Calculated properties

PBEsol+U gives Cd2Gd2NiPtGe4 (space group C222) (remark: doubtful: it includes the strain energy of another functional's geometry) an energy relative to the composition-weighted average of CdGdPtGe2 and CdGdNiGe2 in their I-4m2 forms of -4.218 meV per atom.